DFT results

compound; symmetry; system; functional; remark; result; experiment
MnFeSSe; -; two-dimensional crystal, uniaxial strain of -2.4% in the sheet plane, transverse to the shortest primitive vector; PBEsol; doubtful; "a-axis lattice constant 3.455 angstrom; b-axis lattice constant 3.769 angstrom; mean nearest-neighbor separation 2.214 angstrom; thickness t measured between outermost atomic centres 2.705 angstrom; d_min(S–first shell) 2.161 angstrom; longest S–X distance (X = first-shell neighbor) 2.199 angstrom"; -
BeAl2S4; -; two-dimensional crystal; SevenNet-l3i5 (machine-learned potential); -; average in-plane Young's modulus of the sheet 95.25 N/m; -
MgAg3; No. 221; fixed MgPd3 cell; r2SCAN; -; "mean density of states in a window of roughly ±0.2 eV centred on E_F 0.249 states/eV per atom; average v_F 12.89 10⁵ m/s"; -
Ba2TiSnO6; No. 99; (001) biaxial strain, ε = +1%; PBE; -; strain perpendicular to the (001) plane -0.868 %; -
VSeTe; No. 187; -; rev-vdW-DF2; -; formation energy -0.48 eV atom⁻¹; -
Hf2ZrSnO8; No. 65; P = 6 GPa; WC; -; calculated direct band gap 2.742 eV; -
KScTi2O6; P4/mmm; -; LDA; -; V/N 10.8 Å³/atom; -
rhombohedral Bi; No. 166; -; PBE; doubtful; mean density of states in a window of roughly ±0.2 eV centred on E_F 0.078 states/eV per atom; -
CsCl-type LaMg; -; -; RPBE; -; calculated band gap E_g 0.00 eV; band gap 0 eV (a metal, no gap)
IrNiSi; No. 216; -; r2SCAN; -; "electronic DOS g(E_F) 0.749 states/eV per atom; average v_F 3.923 10⁵ m/s"; -
Cu3NiAl4; No. 146; -; PBEsol; -; V/N 12.9 Å³/atom; -
Hf3ZrO8; No. 111; -1% uniaxial strain parallel to [001]; PBEsol; -; mean transverse normal strain 0.116 %; -
AuZn3; No. 221; -; r2SCAN; -; "mean density of states in a window of roughly ±0.2 eV centred on E_F 0.236 states/eV per atom; modulus of rigidity (Hill average) 24.24 GPa; E_Hill 67.96 GPa; elastic constant C11 146.8 GPa; elastic constant C12 99.87 GPa; elastic constant C44 24.76 GPa"; -
Au2BiInO4; No. 164; -; HSE06; -; calculated band gap E_g 1.45 eV; -
As4S3Te3; No. 160; -; MACE-MPA-0+D3(BJ) (machine-learned potential); -; "elastic constant C11 52.55 GPa; elastic constant C12 63.91 GPa; elastic constant C13 22.80 GPa; elastic constant C33 45.65 GPa; elastic constant C44 7.89 GPa"; -
WC-type VN; P-6m2; -; PBE; -; "average v_F 2.436 10⁵ m/s; ΔE relative to the B1 phase -195.7 meV atom⁻¹"; -